First-principles data

crystal; space group; system; functional; high-frequency dielectric constant used as input to AMSET
Be2HgTe3; Fdd2, No. 43; temperature: 900, bands: hse06, carriers: holes, doping: 19; perturbation theory (r²SCAN); 8.5